DFT results

r²SCAN gives the (20-23) face of scandium hafnium boride ScHfB<sub>4</sub> (P6/mmm) an E<sub>surf</sub> of 3.11 J/m².

HSE06 predicts that CsZr2Ti3NbO13 (P21/m) has a volume per atom of 14.5 Å³ per atom.

r²SCAN predicts that a (110)-oriented Cs<sub>2</sub>Se<sub>2</sub>S surface (Pmc2<sub>1</sub>) has an E<sub>surf</sub> of 0.16 J/m².

r²SCAN gives Sr<sub>10</sub>(AsO<sub>4</sub>)<sub>6</sub>(O<sub>2</sub>) (P-3) a magnetization M of 0.00 μB per atom.

G0W0 from r2SCAN gives the Sr-Ag-Au compound SrAg<sub>4</sub>Au (P-6m2) (start: r²SCAN) an excited-electron lifetime at 2 eV from one-shot GW of 5.9 fs, a mean free path for inelastic scattering of 2 eV electrons at the G0W0 level of 4.3 nm, a G0W0 hole lifetime at 2 eV of 8.7 fs, an inelastic mean free path (IMFP) of 2 eV holes from G₀W₀ of 6.9 nm and a mean free path for inelastic scattering of 5 eV electrons at the G0W0 level of 1.1 nm.

r2SCANh predicts that KHI2 (C2/m) has a computed bandgap of 4.41 eV.

Experiment gives PbF2 (Fm-3m) a shear modulus of 22.97 GPa (fluorite, 300 K, Hill average of single-crystal elastic constants, ultrasonic pulse) and a Young's modulus of 60.6 GPa (β). r2SCAN+rVV10 predicts that β-PbF<sub>2</sub> has a shear modulus G of 25 GPa and an E of 67 GPa.

r²SCAN predicts that the bismuth mercury tantalum fluoride Bi<sub>2</sub>Hg<sub>4</sub>TaF<sub>12</sub> (P1) has a magnetization M of 0.00 μB per atom.